Relaxed structures from a DFT study of Nb on Al's site in Al4Sb3As (P-43m)

They can include metastable forms and reference structures, such as a clean host or a free molecule. Learned potentials proposed many of the starting structures, and made any amorphous part.

A periodic cell (Al23As6NbSb18, charge +2), relaxed in r2SCAN+rVV10 with forces of up to 0.11 eV/Å left:
48
Lattice="-6.0351 -6.0351 6.0351 -6.0351 6.0351 6.0351 -6.0351 0 -12.0703" pbc="T T T"
Al -7.499 1.411 -7.465
Sb -9.045 -2.994 -5.999
As -6.026 0.017 -6.034
Sb -9.042 3.02 -6.04
Nb -10.663 -4.664 -4.647
Al -10.624 1.448 -4.59
Al -4.6 1.468 -4.576
Al -7.433 -1.397 -4.536
Sb -12.001 -3.005 -3.009
Sb -15.068 -0.015 -3.016
Sb -9.048 0.026 -3.019
Sb -3.045 -0.008 -3.035
Sb -12.081 3.022 -3.015
Al -13.488 1.407 -1.459
Al -10.553 -1.395 -1.39
Al -4.595 -1.435 -1.443
Al -7.467 1.461 -1.44
Al -10.662 4.575 -1.425
Sb -9.043 -3.021 0.025
As -12.051 0.015 0.015
As -6.04 -0.001 -0.007
Sb -9.038 3.037 -0.014
Al -13.486 -1.456 1.417
Al -4.606 1.435 1.444
Al -10.589 1.461 1.448
Al -7.487 4.606 1.444
Al -7.466 -1.434 1.454
Sb -12.068 -2.993 3.036
Sb -6.033 -3.034 3.011
Sb -9.042 -0.001 3.017
Sb -3.023 -0.005 3.024
Sb -12.047 3.015 3.01
Sb -6.061 3.004 2.992
Sb -15.06 0.037 3.055
Al -7.536 -4.569 4.54
Al -4.568 4.533 4.533
Al -10.603 -1.436 4.596
Al -4.646 -1.425 4.571
Al -7.493 1.455 4.582
Al -13.445 1.498 4.652
As -6.114 5.946 5.949
Sb -9.059 -3.03 6.046
As -12.054 -0.011 6.05
As -6.037 0.02 6.034
Sb -9.083 3.002 6.02
Al -7.482 -1.436 7.437
Al -10.613 1.434 7.487
Al -7.544 4.537 7.497

A periodic cell (Al23As6NbSb18, atomic moments summing to 1.4 μB), relaxed in r2SCAN+rVV10 with forces of up to 0.14 eV/Å left:
48
Lattice="-6.0351 -6.0351 6.0351 -6.0351 6.0351 6.0351 -6.0351 0 -12.0703" pbc="T T T"
Sb -9.045 0.009 -9.059
Al -10.617 -1.427 -7.48
Al -7.482 1.46 -7.478
Sb -9.002 -2.962 -6.04
As -12.065 0.014 -6.032
As -6.028 0.017 -6.044
Sb -9.048 3.024 -6.029
Nb -10.683 -4.659 -4.661
Al -13.509 -1.428 -4.579
Al -7.45 -1.412 -4.572
Al -10.615 1.454 -4.584
Al -4.591 1.459 -4.599
Sb -12.058 -2.965 -2.975
Sb -6.025 -3.011 -3.011
Sb -15.085 0.006 -3
Sb -9.043 0.013 -3.012
Sb -3.04 -0.005 -3.046
Sb -12.064 3.025 -3.022
Al -10.595 -1.412 -1.41
Al -4.584 -1.447 -1.447
Al -13.497 1.459 -1.445
Al -7.476 1.459 -1.446
Al -10.622 4.588 -1.438
Sb -9.036 -3.007 0.017
As -12.062 0.017 0.017
As -6.033 -0.002 -0.01
Sb -9.053 3.016 0.004
Al -4.579 1.433 1.426
Al -7.486 4.585 1.445
Al -13.5 -1.445 1.453
Al -7.469 -1.439 1.46
Al -10.614 1.455 1.461
Sb -12.057 -3.014 3.025
Sb -6.03 -3.014 3.03
Sb -9.046 0.004 3.024
Sb -6.041 2.985 2.982
Sb -15.041 -0.004 3.066
Al -7.525 -4.588 4.544
Al -4.587 4.536 4.542
Al -10.609 -1.445 4.595
Al -13.486 1.465 4.621
Al -7.48 1.451 4.592
As -6.147 5.917 5.922
Sb -9.041 -3.013 6.04
As -12.066 -0.011 6.048
Sb -9.088 2.984 6.035
Al -10.635 1.431 7.502
Al -7.532 4.537 7.482

A periodic cell (Al23As6NbSb18, charge -2, atomic moments summing to 1.5 μB), relaxed in r2SCAN+rVV10 with forces of up to 0.15 eV/Å left:
48
Lattice="-6.0351 -6.0351 6.0351 -6.0351 6.0351 6.0351 -6.0351 0 -12.0703" pbc="T T T"
Sb -9.023 0.032 -9.044
Al -7.402 1.5 -7.514
Al -10.527 4.49 -7.51
Al -10.552 -1.441 -7.443
As -12.05 0.005 -6.019
As -6.013 0.006 -6.044
Sb -8.981 3 -6.001
Sb -9.112 -3.047 -5.916
Nb -10.983 -4.935 -4.968
Al -7.482 -1.442 -4.607
Al -4.582 1.448 -4.592
Al -10.601 1.453 -4.574
Al -13.473 -1.451 -4.526
Al -13.54 4.493 -4.488
Sb -11.941 -3.056 -3.091
Sb -6.023 -2.988 -3.002
Sb -15.063 0.021 -2.984
Sb -9.024 0.01 -2.996
Sb -2.978 0.103 -2.98
Sb -12.024 3.001 -2.948
Al -10.646 -1.434 -1.459
Al -4.526 -1.438 -1.457
Al -10.544 4.653 -1.467
Al -13.536 1.504 -1.37
Al -7.457 1.483 -1.443
Sb -9.063 -2.984 0.007
As -12.071 0.014 0.024
As -6.017 -0.003 -0.033
Sb -9.037 3.038 0.024
Al -7.473 -1.425 1.441
Al -4.558 1.426 1.401
Al -13.542 -1.375 1.514
Al -10.623 1.463 1.461
Al -7.485 4.609 1.504
Sb -12.054 -2.988 3.013
Sb -6.005 -2.947 3.012
Sb -9.035 0.026 3.034
Sb -15.153 0.159 2.95
Sb -5.99 2.968 2.978
Al -10.638 -1.406 4.607
Al -13.54 1.463 4.588
Al -7.455 1.474 4.617
Al -7.401 -4.446 4.667
As -6.384 5.599 5.691
Sb -9.063 -2.947 6.051
As -12.111 0.02 6.059
Sb -9.089 2.964 6.088
Al -10.662 1.419 7.519

A periodic cell (Al23As6NbSb18, charge -2, atomic moments summing to 2.1 μB), relaxed in r2SCAN+rVV10 with forces of up to 0.13 eV/Å left:
48
Lattice="-6.0351 -6.0351 6.0351 -6.0351 6.0351 6.0351 -6.0351 0 -12.0703" pbc="T T T"
Sb -9.042 0.02 -9.046
Al -7.459 1.514 -7.518
Al -10.571 -1.433 -7.435
As -6.025 0.044 -6.076
Sb -9.024 -2.988 -5.961
As -12.059 0.01 -6.02
Sb -9.042 3.042 -6.015
Nb -10.757 -4.824 -4.792
Al -7.443 -1.396 -4.613
Al -10.611 1.465 -4.582
Al -4.592 1.469 -4.625
Al -13.474 -1.444 -4.537
Sb -3.054 0 -3.072
Sb -11.98 -3.022 -3.031
Sb -6.031 -3 -3.014
Sb -15.053 0.016 -2.98
Sb -9.036 0.01 -3.015
Sb -12.05 3.044 -3.016
Al -4.568 -1.462 -1.451
Al -16.643 -1.45 -1.457
Al -10.59 4.647 -1.477
Al -10.632 -1.418 -1.435
Al -13.517 1.508 -1.4
Al -7.477 1.466 -1.448
Sb -9.027 -2.986 0.008
As -12.074 0.024 0.02
As -6.029 -0.008 -0.019
Sb -9.068 3.016 0
Al -4.583 1.422 1.423
Al -1.508 -1.494 1.462
Al -13.533 -1.395 1.487
Al -7.459 -1.443 1.472
Al -10.622 1.451 1.465
Al -7.483 4.546 1.461
Sb -12.057 -3.013 3.015
Sb -9.046 0.002 3.039
Sb -6.009 2.977 2.997
Sb -6.006 -3.005 3.052
Sb -15.031 0.087 3.065
Al -7.551 -4.571 4.526
Al -10.616 -1.463 4.61
Al -13.463 1.458 4.644
Al -7.469 1.455 4.603
As -6.299 5.818 5.808
Sb -9.036 -3.008 6.058
As -12.062 -0.028 6.08
Sb -9.101 2.956 6.055
Al -10.635 1.406 7.525

A periodic cell (Al23As6NbSb18, charge -4), relaxed in r2SCAN+rVV10 with forces of up to 0.20 eV/Å left:
48
Lattice="-6.0351 -6.0351 6.0351 -6.0351 6.0351 6.0351 -6.0351 0 -12.0703" pbc="T T T"
Al -6.998 -0.981 -10.194
Sb -9.101 0.047 -8.992
Al -7.431 1.475 -7.512
Al -10.593 -1.447 -7.449
As -6.051 -0.063 -6.047
Sb -8.953 2.942 -5.97
Sb -9.262 -3.182 -5.95
Nb -11.305 -5.274 -5.287
Al -7.577 -1.544 -4.639
Al -10.641 1.435 -4.594
Al -4.593 1.375 -4.568
Al -13.5 -1.446 -4.537
Sb -12.01 -3.2 -3.22
Sb -6.022 -3 -3.006
Sb -9.067 -0.017 -3.009
Sb -2.914 0.192 -2.893
Sb -12.003 2.959 -2.9
Al -10.726 -1.537 -1.552
Al -4.457 -1.446 -1.433
Al -13.58 1.498 -1.398
Al -7.476 1.466 -1.438
Al -10.51 4.588 -1.431
Al -16.242 -1.015 -1.001
Sb -9.121 -3.011 -0.013
As -12.123 -0.049 -0.015
As -6.027 -0.001 -0.034
Sb -8.984 3.035 0.096
Al -7.522 -1.401 1.415
Al -10.658 1.432 1.419
Al -13.557 -1.437 1.546
Al -4.63 1.481 1.473
Al -7.438 4.623 1.612
Sb -15.284 0.086 2.849
Sb -6.026 -2.915 2.948
Sb -12.037 -3.009 3.035
Sb -9.043 0.072 3.04
Sb -5.832 3.137 3.147
Al -13.639 1.435 4.491
Al -10.655 -1.374 4.611
Al -7.46 1.593 4.62
Al -7.118 -4.24 4.968
As -6.686 5.348 5.391
As -12.173 0.036 6.016
As -6.068 -0.004 6.02
Sb -9.133 -2.915 6.076
Sb -8.955 3.124 6.23
Al -10.649 1.489 7.416
Sb -9.016 0.075 8.991

A periodic cell (Al23As6NbSb18, charge -3, atomic moments summing to 0.6 μB), relaxed in r2SCAN+rVV10 with forces of up to 0.19 eV/Å left:
48
Lattice="-6.0351 -6.0351 6.0351 -6.0351 6.0351 6.0351 -6.0351 0 -12.0703" pbc="T T T"
Al -7.03 -1.101 -10.294
Sb -9.059 0.005 -9.007
Al -7.413 1.463 -7.536
Al -10.557 -1.461 -7.417
As -6.044 -0.069 -6.076
As -12.064 0.002 -6.035
Sb -8.925 2.929 -5.971
Sb -9.219 -3.188 -5.899
Nb -11.293 -5.234 -5.29
Al -7.538 -1.537 -4.631
Al -10.597 1.426 -4.574
Al -4.638 1.417 -4.63
Al -13.452 -1.455 -4.525
Sb -11.942 -3.194 -3.197
Sb -6.01 -3.007 -2.995
Sb -15.035 0.032 -3.039
Sb -9.033 -0.035 -3.001
Sb -3.016 0.117 -3.015
Sb -11.99 2.935 -2.895
Al -10.693 -1.524 -1.525
Al -10.498 4.588 -1.451
Al -4.465 -1.471 -1.403
Al -13.563 1.479 -1.377
Al -7.461 1.461 -1.435
Al -16.33 -1.139 -1.052
Sb -9.083 -3.014 -0.019
As -12.096 -0.048 0.008
As -6.003 0.004 -0.021
Sb -8.978 3.034 0.084
Al -7.496 -1.405 1.419
Al -10.631 1.433 1.435
Al -13.555 -1.425 1.55
Al -4.601 1.461 1.495
Al -7.399 4.603 1.579
Sb -15.291 0.105 2.834
Sb -12.035 -3.003 3.037
Sb -5.982 -2.914 2.958
Sb -9.019 0.059 3.05
Sb -5.823 3.128 3.163
Al -13.631 1.421 4.48
Al -7.471 -4.311 4.611
Al -10.642 -1.374 4.614
Al -7.438 1.571 4.631
As -6.729 5.526 5.331
As -12.14 0.051 6.022
Sb -9.117 -2.909 6.102
Sb -8.912 3.121 6.237
Al -10.598 1.47 7.441

A periodic cell (Al23As6NbSb18, charge -1, atomic moments summing to 1.8 μB), relaxed in r2SCAN+rVV10 with forces of up to 0.14 eV/Å left:
48
Lattice="-6.0351 -6.0351 6.0351 -6.0351 6.0351 6.0351 -6.0351 0 -12.0703" pbc="T T T"
Sb -9.041 0.016 -9.041
Al -7.448 1.508 -7.509
Al -10.57 -1.444 -7.433
As -6.027 0.035 -6.06
As -12.056 0.01 -6.019
Sb -9.033 3.036 -6.022
Sb -9.033 -2.998 -5.942
Nb -10.816 -4.816 -4.807
Al -7.445 -1.402 -4.595
Al -10.607 1.464 -4.578
Al -4.599 1.478 -4.623
Al -13.47 -1.448 -4.537
Sb -3.059 0.014 -3.068
Sb -11.962 -3.005 -3.02
Sb -6.026 -2.997 -3.005
Sb -15.059 0.007 -2.98
Sb -9.031 0.019 -3.009
Sb -12.052 3.035 -3.003
Al -10.585 4.636 -1.465
Al -4.567 -1.45 -1.448
Al -10.612 -1.408 -1.423
Al -13.51 1.501 -1.399
Al -7.471 1.47 -1.446
Sb -9.025 -2.984 0.015
As -12.061 0.025 0.026
As -6.028 -0.006 -0.016
Sb -9.057 3.024 0.001
Al -4.571 1.417 1.42
Al -13.526 -1.399 1.489
Al -7.455 -1.436 1.472
Al -10.617 1.464 1.467
Al -7.489 4.58 1.456
Sb -12.057 -2.998 3.023
Sb -6.006 -3.002 3.047
Sb -9.041 0.009 3.032
Sb -15.064 0.096 3.039
Sb -6.031 2.965 2.972
Al -7.543 -4.566 4.528
Al -4.576 4.522 4.532
Al -10.607 -1.442 4.608
Al -7.468 1.449 4.607
Al -13.482 1.461 4.627
As -6.302 5.783 5.788
Sb -9.032 -3.003 6.057
As -12.066 -0.012 6.066
Sb -9.099 2.959 6.052
Al -10.633 1.408 7.525
Al -7.549 4.52 7.507

A periodic cell (Al23As6NbSb18, charge +1, atomic moments summing to 0.7 μB), relaxed in r2SCAN+rVV10 with forces of up to 0.14 eV/Å left:
48
Lattice="-6.0351 -6.0351 6.0351 -6.0351 6.0351 6.0351 -6.0351 0 -12.0703" pbc="T T T"
Al -7.477 1.435 -7.484
Sb -9.037 -2.943 -6.002
As -6.018 0.023 -6.04
Sb -9.034 3.02 -6.037
Nb -10.698 -4.657 -4.674
Al -7.43 -1.397 -4.55
Al -10.621 1.451 -4.584
Al -4.588 1.464 -4.583
Sb -12.015 -2.95 -3.001
Sb -15.082 0 -3.009
Sb -9.042 0.021 -3.013
Sb -3.037 -0.01 -3.035
Sb -12.077 3.022 -3.003
Al -10.568 -1.398 -1.391
Al -4.586 -1.446 -1.441
Al -13.509 1.433 -1.436
Al -7.469 1.457 -1.438
Al -10.632 4.585 -1.428
Sb -9.035 -3.016 0.02
As -12.06 0.019 0.021
As -6.034 -0.007 -0.007
Sb -9.045 3.021 -0.002
Al -13.49 -1.449 1.443
Al -4.591 1.432 1.432
Al -7.485 4.591 1.444
Al -7.467 -1.441 1.457
Al -10.601 1.457 1.457
Sb -12.063 -3.011 3.03
Sb -6.029 -3.023 3.02
Sb -15.068 0.008 3.04
Sb -9.047 -0.004 3.019
Sb -3.015 0.004 3.016
Sb -12.051 3.02 3.02
Sb -6.049 2.988 2.984
Al -7.525 -4.577 4.547
Al -4.572 4.523 4.53
Al -10.609 -1.446 4.591
Al -4.616 -1.42 4.58
Al -13.475 1.477 4.624
Al -7.49 1.451 4.581
As -6.132 5.907 5.933
Sb -9.05 -3.02 6.045
As -12.066 -0.014 6.041
As -6.037 0.024 6.033
Sb -9.083 2.986 6.03
Al -7.481 -1.424 7.46
Al -10.63 1.431 7.491
Al -7.542 4.527 7.497

A periodic cell (Al47As12NbSb36, charge +2), relaxed in r2SCAN+rVV10 with forces of up to 0.10 eV/Å left:
96
Lattice="6.0351 12.0703 6.0351 6.0351 6.0351 -12.0703 -6.0351 12.0703 -6.0351" pbc="T T T"
Sb 3.025 18.161 -15.078
Al 4.57 13.522 -13.533
Al 1.398 16.642 -13.499
Al 4.645 19.605 -13.458
Al 4.598 25.591 -13.505
Sb 3.019 15.104 -12.073
As -0.002 18.103 -12.047
Sb 3.013 21.119 -12.037
Al 4.571 10.64 -10.671
Al 1.442 13.508 -10.632
Al -1.465 16.642 -10.618
Al 4.582 16.666 -10.613
Al 1.444 19.546 -10.594
Al 4.6 22.704 -10.604
Sb 3.035 12.067 -9.05
Sb 6.027 15.092 -9.054
Sb 9.028 18.08 -9.076
Sb 9.049 24.132 -9.054
Sb 6.032 27.144 -9.058
Sb 6.079 9.067 -9.032
Sb 0.001 15.089 -9.043
Sb 3.019 18.102 -9.042
Sb 0.002 21.123 -9.043
Sb 6.033 21.118 -9.047
Sb 3.014 24.138 -9.05
Al 4.567 7.434 -7.46
Al 1.451 10.606 -7.498
Al -1.427 13.469 -7.503
Al 4.593 13.525 -7.481
Al 1.458 16.651 -7.475
Al 7.465 16.662 -7.48
Al 4.584 19.555 -7.476
Al 10.563 19.573 -7.54
Al 1.45 22.693 -7.477
Al 7.475 22.696 -7.484
Al 4.583 25.579 -7.477
Al 7.533 10.681 -7.42
Sb 9.022 15.067 -6.054
As 11.987 18.022 -6.115
Sb 3.027 9.054 -6.033
As 0.021 12.068 -6.036
As 6.024 12.075 -6.021
Sb -2.999 15.102 -5.991
Sb 3.026 15.088 -6.033
As 0.012 18.111 -6.045
As 6.028 18.105 -6.033
Sb 3.019 21.126 -6.036
Sb 9.036 21.114 -6.035
As 6.033 24.137 -6.035
Nb -4.658 13.463 -4.657
Al 1.437 7.474 -4.593
Al -1.43 10.608 -4.635
Al 4.594 10.615 -4.575
Al 1.474 13.512 -4.59
Al 7.478 13.516 -4.569
Al 10.565 16.6 -4.567
Al 4.592 16.658 -4.583
Al 7.465 19.549 -4.587
Al 1.464 19.551 -4.591
Al 4.591 22.687 -4.592
Al -1.388 16.716 -4.537
Sb 3.018 6.034 -3
Sb -0.005 9.069 -3.015
Sb 3.026 12.067 -3.015
Sb 0.03 15.084 -3.022
Sb 6.033 15.091 -3.015
Sb 3.019 18.104 -3.02
Sb 9.04 18.102 -3.023
Sb -0.02 21.102 -3.046
Sb 6.027 21.118 -3.018
Sb 3.011 24.136 -3.029
Al 1.397 4.605 -1.464
Al 1.456 10.629 -1.451
Al 1.466 22.636 -1.503
Al 4.587 7.49 -1.44
Al 4.592 13.52 -1.45
Al 1.464 16.669 -1.435
Al 7.477 16.652 -1.442
Al 4.591 19.544 -1.45
As -0.001 6.058 -0.001
Sb 3.016 9.057 -0.005
As 0.006 12.059 0.007
As 6.035 12.07 -0.006
Sb 3.02 15.083 -0.002
Sb 9.05 15.083 -0.006
As 0 18.1 0.001
As 6.033 18.101 0.001
Sb 3.01 21.109 -0.002
Al 1.444 7.508 1.446
Al 4.589 10.627 1.432
Al 1.445 13.531 1.446
Al 7.481 13.513 1.433
Al 4.582 16.661 1.442
Al 1.447 19.538 1.449
Sb 3.013 6.061 3.014
Sb 6.033 15.079 3.002

A periodic cell (Al47As12NbSb36, atomic moments summing to 1.4 μB), relaxed in r2SCAN+rVV10:
96
Lattice="6.0351 12.0703 6.0351 6.0351 6.0351 -12.0703 -6.0351 12.0703 -6.0351" pbc="T T T"
Al 1.445 16.659 -13.516
Sb 3.014 15.081 -12.075
As -0.003 18.102 -12.068
Sb 3.018 21.126 -12.061
Al 4.59 10.624 -10.624
Al 1.445 13.514 -10.63
Al -1.45 16.653 -10.625
Al 4.58 16.654 -10.63
Al 1.446 19.549 -10.623
Al 4.588 22.695 -10.617
Sb 3.02 6.034 -9.056
Sb 3.01 12.067 -9.06
Sb -0.001 15.081 -9.063
Sb 6.024 15.081 -9.06
Sb 3.019 18.103 -9.056
Sb 6.037 21.124 -9.052
Sb 3.016 24.142 -9.05
Sb 6.034 27.16 -9.058
Sb 6.043 9.084 -9.019
Al 4.589 7.481 -7.479
Al 1.446 10.618 -7.487
Al 7.491 10.648 -7.453
Al -1.442 13.516 -7.483
Al 4.58 13.512 -7.488
Al 1.449 16.646 -7.494
Al 7.468 16.651 -7.488
Al 4.587 19.553 -7.486
Al 1.447 22.69 -7.485
Al 7.486 22.689 -7.479
Al 4.589 25.589 -7.484
As 0.014 18.107 -6.053
Sb 3.008 9.046 -6.038
As 0.004 12.067 -6.039
As 6.018 12.071 -6.022
Sb -2.982 15.121 -6.03
Sb 3.016 15.084 -6.038
Sb 9.015 15.054 -6.048
As 6.032 18.102 -6.037
Sb 3.023 21.127 -6.039
Sb 9.055 21.117 -6.034
As 6.034 24.136 -6.039
Nb -4.659 13.453 -4.662
Al 1.44 7.479 -4.592
Al -1.444 10.625 -4.591
Al 4.578 10.611 -4.587
Al 1.448 13.514 -4.59
Al 7.463 13.507 -4.576
Al 10.575 16.61 -4.598
Al -1.417 16.683 -4.581
Al 4.585 16.655 -4.589
Al 1.46 19.541 -4.608
Al 7.482 19.549 -4.589
Al 4.588 22.696 -4.586
Sb -0.012 21.09 -3.056
Sb 3.011 6.033 -3.027
Sb -0.004 9.047 -3.022
Sb 6.034 9.049 -3.02
Sb -2.992 12.077 -2.994
Sb 3.016 12.067 -3.019
Sb 0.01 15.091 -3.018
Sb 6.032 15.092 -3.013
Sb 3.02 18.106 -3.019
Sb 6.034 21.119 -3.021
Sb 3.015 24.139 -3.016
Al -1.451 7.479 -1.452
Al 4.583 7.477 -1.456
Al 1.442 10.619 -1.455
Al -1.451 19.547 -1.451
Al 1.438 22.645 -1.496
Al 1.448 4.59 -1.447
Al -1.431 13.531 -1.431
Al 4.584 13.517 -1.449
Al 1.453 16.66 -1.447
Al 7.484 16.66 -1.447
Al 4.586 19.554 -1.446
As -0.002 6.036 -0.003
Sb 3.011 9.046 -0.012
As -0.001 12.064 -0.002
As 6.034 12.068 -0.004
Sb 3.019 15.089 0.001
Sb 9.05 15.084 -0.002
As -0.001 18.104 -0.001
As 6.031 18.101 -0.001
Sb 3.014 21.125 -0.002
Al 1.445 7.481 1.445
Al 4.582 10.616 1.432
Al 1.434 13.521 1.433
Al 7.481 13.514 1.447
Al 1.447 19.552 1.447
Al 4.591 16.654 1.45
Sb 3.016 6.034 3.014
Sb 2.984 12.053 2.984
Sb 6.036 15.082 3.02
Sb 3.015 18.101 3.015
Al 4.54 13.506 4.54
As 5.926 11.958 5.925

A periodic cell (Al47As12NbSb36, charge -1, atomic moments summing to 1.8 μB), relaxed in r2SCAN+rVV10:
96
Lattice="6.0351 12.0703 6.0351 6.0351 6.0351 -12.0703 -6.0351 12.0703 -6.0351" pbc="T T T"
Sb 0.009 15.097 -15.085
Al 1.482 16.694 -13.544
Sb 3.029 9.052 -12.063
As 0.003 12.069 -12.074
Sb -3.017 15.087 -12.068
Sb 3.013 15.083 -12.084
As 0.005 18.105 -12.079
Sb 3.027 21.131 -12.072
Al 4.627 10.593 -10.591
Al 1.454 13.514 -10.627
Al 4.584 16.647 -10.632
Al -1.438 16.66 -10.628
Al 1.454 19.554 -10.636
Al 4.586 22.695 -10.617
Sb 6.128 9.04 -9.059
Sb 0.003 9.052 -9.053
Sb 3.018 12.056 -9.062
Sb -0.005 15.071 -9.062
Sb 6.026 15.074 -9.059
Sb 3.023 18.104 -9.062
Sb 0.002 21.118 -9.057
Sb 6.044 21.127 -9.053
Sb 3.026 6.039 -9.049
Sb -3.012 12.074 -9.044
Sb 3.017 24.145 -9.046
Al 4.624 7.511 -7.507
Al 1.445 10.626 -7.477
Al 7.469 10.633 -7.464
Al 4.577 13.507 -7.484
Al 1.454 16.64 -7.507
Al 7.473 16.645 -7.488
Al 4.593 19.553 -7.489
Al 1.45 22.687 -7.482
Al 7.493 22.69 -7.473
Al 4.596 25.597 -7.483
Al -1.469 13.547 -7.449
As 11.819 17.844 -6.285
As 0.021 18.096 -6.07
As -0.003 6.033 -6.032
Sb 3.01 9.035 -6.045
Sb -3.015 9.062 -6.028
As -0.005 12.07 -6.034
As 6.002 12.059 -6.018
Sb 8.994 15.028 -6.038
Sb 3.015 15.082 -6.036
As 6.036 18.101 -6.035
Sb 3.032 21.127 -6.036
Sb -3.019 15.078 -5.944
Nb -4.806 13.304 -4.81
Al 1.446 7.478 -4.584
Al 4.566 10.604 -4.585
Al -1.471 10.658 -4.558
Al 1.437 13.519 -4.584
Al 7.441 13.486 -4.575
Al 10.55 16.584 -4.587
Al -1.424 16.671 -4.603
Al 4.589 16.651 -4.587
Al 1.462 19.523 -4.63
Al 7.489 19.55 -4.587
Al 4.593 22.702 -4.581
Sb -0.003 21.063 -3.077
Sb 0.008 3.017 -3.007
Sb -3.016 6.034 -3.017
Sb 3.011 6.02 -3.021
Sb -0.011 9.049 -3.027
Sb 3.011 12.068 -3.015
Sb -3.029 12.162 -3.034
Sb 0.002 15.097 -3.01
Sb 6.036 15.091 -3.006
Sb -3.013 18.087 -3.015
Sb 3.027 18.11 -3.019
Al 4.589 7.472 -1.461
Al 1.441 10.611 -1.453
Al -1.455 19.544 -1.455
Al 1.448 22.62 -1.52
Al 1.483 4.558 -1.411
Al -1.438 7.474 -1.442
Al -1.44 13.512 -1.443
Al 4.582 13.518 -1.444
Al 1.456 16.66 -1.449
Al 7.489 16.666 -1.443
Al 4.588 19.562 -1.438
As 0.005 6.022 0.002
Sb 3.014 9.039 -0.011
As -0.004 12.056 -0.007
As 6.036 12.066 0
Sb 3.018 15.091 0.008
As 0.002 18.105 0.001
Al 4.583 10.61 1.437
Al 1.421 13.511 1.421
Al 1.449 19.556 1.448
Al 1.453 7.465 1.451
Al 7.484 13.514 1.454
Al 4.597 16.654 1.458
Sb 2.97 12.056 2.969
Al 4.524 13.512 4.524

A periodic cell (Al47As12NbSb36, charge +1, atomic moments summing to 0.7 μB), relaxed in r2SCAN+rVV10:
96
Lattice="6.0351 12.0703 6.0351 6.0351 6.0351 -12.0703 -6.0351 12.0703 -6.0351" pbc="T T T"
Nb 1.373 19.475 -16.726
Sb 3.046 18.161 -15.048
Al 4.578 13.529 -13.526
Al 1.417 16.662 -13.511
Sb 3.011 9.056 -12.067
As -0.001 12.078 -12.075
Sb 3.015 15.105 -12.076
As -0.001 18.11 -12.054
Sb 3.015 21.136 -12.051
Al 4.597 10.628 -10.645
Al 1.452 13.516 -10.633
Al -1.455 16.655 -10.621
Al 4.582 16.67 -10.623
Al 1.445 19.56 -10.608
Al 4.594 22.71 -10.61
Sb 3.013 6.044 -9.055
Sb -0.003 9.061 -9.056
Sb -3.018 12.08 -9.058
Sb 3.031 12.065 -9.056
Sb 0.009 15.091 -9.059
Sb 6.026 15.096 -9.057
Sb 3.019 18.113 -9.051
Sb 3.017 24.151 -9.05
Sb 6.031 27.163 -9.063
Sb 6.064 9.056 -9.009
Sb 6.036 21.13 -9.048
Al 4.575 7.468 -7.46
Al 1.449 10.619 -7.489
Al -1.426 13.506 -7.494
Al 4.586 13.526 -7.485
Al 1.453 16.659 -7.487
Al 7.466 16.666 -7.484
Al 4.586 19.563 -7.481
Al 1.45 22.701 -7.482
Al 7.482 22.703 -7.481
Al 4.585 25.597 -7.481
Al 7.514 10.675 -7.448
Sb 3.014 3.025 -6.039
As -0.004 6.042 -6.036
Sb 3.014 9.058 -6.028
As 0.015 12.076 -6.036
As 6.023 12.08 -6.026
Sb -2.987 15.09 -6.012
Sb 3.022 15.097 -6.038
Sb 9.02 15.073 -6.048
As 0.006 18.112 -6.049
As 6.03 18.113 -6.035
Sb 3.021 21.135 -6.037
Al 1.435 7.486 -4.587
Al -1.447 10.632 -4.619
Al 4.584 10.625 -4.582
Al 1.463 13.524 -4.59
Al 7.47 13.52 -4.573
Al 10.571 16.623 -4.583
Al -1.416 16.704 -4.561
Al 4.589 16.666 -4.586
Al 1.461 19.552 -4.601
Al 7.474 19.556 -4.587
Al 4.59 22.702 -4.591
Sb -0.013 21.106 -3.055
Sb 0.005 3.024 -3.025
Sb -3.019 6.039 -3.02
Sb 3.012 6.036 -3.01
Sb -0.011 9.073 -3.02
Sb 6.033 9.063 -3.013
Sb 3.02 12.078 -3.016
Sb 0.021 15.102 -3.023
Sb 6.033 15.101 -3.014
Sb 3.021 18.116 -3.019
Al 4.584 7.491 -1.451
Al 1.448 10.636 -1.453
Al 1.454 22.654 -1.505
Al 1.43 4.597 -1.44
Al 4.589 13.527 -1.449
Al -1.4 13.569 -1.403
Al 1.46 16.675 -1.443
Al 7.48 16.667 -1.446
Al -1.44 19.567 -1.442
Al 4.59 19.562 -1.45
As 0.001 6.055 0
Sb 3.014 9.06 -0.011
As 0.006 12.074 0.006
As 6.035 12.077 -0.005
Sb 3.021 15.095 -0.001
As 0 18.111 0
Sb 3.007 21.128 -0.005
Al 1.445 7.507 1.445
Al 4.585 10.631 1.43
Al 1.439 13.537 1.439
Al 7.483 13.521 1.439
Al 4.588 16.668 1.445
Al 1.447 19.554 1.447
Sb 3.018 6.066 3.014
Sb 2.984 12.057 2.984
Al 4.524 13.54 4.522
As 5.928 11.994 5.92
